According to PBEsol, GaAl3N4 (space group P3m1) has a lowest q = 0 optical phonon frequency ν_opt (minus sign if imaginary) of 129.7 cm-1, an orientation-averaged phonon thermal conductivity at room temperature of 147.3 W m⁻¹ K⁻¹, an in-plane (⊥ c) lattice thermal conductivity at room temperature of 181.6 W m⁻¹ K⁻¹, a lattice thermal conductivity κ_L along c at room temperature of 78.61 W m⁻¹ K⁻¹ and an average lattice thermal conductivity of the isotopically pure crystal at room temperature of 152.8 W m⁻¹ K⁻¹.

At the PET-MAD-S 1.6 (machine-learned potential) level, Ti2PtAl (space group P3m1) shows a lowest q = 0 optical phonon frequency ν_opt (minus sign if imaginary) of 87.89 cm-1.